Formula	Symmetry	Theory	G_Hill [GPa]	E_VRH [GPa]	Hill-averaged Poisson ratio	Longitudinal wave velocity of the polycrystalline aggregate [km/s]	Polycrystalline shear wave velocity [km/s]	θ_D^el [K]
TaLu₂YO₇	Cmcm, no. 63	SevenNet-l3i5 (machine-learned potential)	90.78	230.6	0.270	5.811	3.261	460.2